DFT-PBEsol predicts that RuPd2NiGe2 (space group P-4m2) has a heat of formation of -0.3 eV per atom.
MACE-MPA-0 (machine-learned potential) gives Cd3ZnTe3S (space group Pmm2) a heat of formation of -0.5 eV per atom.
MS-B86bl predicts that intermetallic Ta2W2Re (space group I4mm) (remark: doubtful: it includes the strain energy of another functional's geometry) has a heat of formation of -0.2 eV per atom.
RPA@r2SCAN predicts that intermetallic WPt2Cu (space group Pmmm) has a heat of formation of -0.2 eV per atom.
hybrid DFT (HSE06) predicts that TiNb3CN2 (space group Immm) has a heat of formation of -1.1 eV per atom.
PET-OMat-S (machine-learned potential) gives GePb2C2Sn (space group I-4m2) a heat of formation of 1.0 eV per atom.
DFT (LDA) gives PbHOBr (space group P63mc) a heat of formation of -1.3 eV per atom.
DFT (LDA) gives W4Ru (space group I4/m) (remark: doubtful: it includes the strain energy of another functional's geometry) a heat of formation of 0.1 eV per atom.